Calculations on Y$_3$InTe$_2$ (Immm) with r²SCAN+rVV10 yield a r2SCAN BTE mean free path Λ$_{50}$ at 50% thermal conductivity accumulation at room temperature of 35.4 nm and a four-phonon contribution to the total scattering rate of heat-carrying phonons at room temperature (BTE, r2SCAN) of 10.0 %. Calculations on orthorhombic bismuth zinc oxyborate (Pba2) with r²SCAN yield a r2SCAN BTE mean free path Λ$_{50}$ at 50% thermal conductivity accumulation at room temperature of 25.8 nm and a four-phonon contribution to the total scattering rate of heat-carrying phonons at room temperature (BTE, r2SCAN) of 15.5 %. With r²SCAN, we obtain for BaMnTeO6 (P312) a r2SCAN BTE mean free path Λ$_{50}$ at 50% thermal conductivity accumulation at room temperature of 28.4 nm and a four-phonon contribution to the total scattering rate of heat-carrying phonons at room temperature (BTE, r2SCAN) of 6.1 %. Calculations on Y$_2$GaS (Cmcm) with r²SCAN yield a r2SCAN BTE mean free path Λ$_{50}$ at 50% thermal conductivity accumulation at room temperature of 44.9 nm and a four-phonon contribution to the total scattering rate of heat-carrying phonons at room temperature (BTE, r2SCAN) of 12.7 %.